First-principles data

We ran HSE06 on AgMnInS₃ in P1, No. 1 ((001) biaxial strain, ε = +1%) and found that its V/N is 24.2 Å³/atom.